| Compound | Space group | Functional | Elastic shear modulus [GPa] | E [GPa] |
|---|---|---|---|---|
| N₂W | P-6m2, #187 | DFT-r2SCAN | 241 | 597 |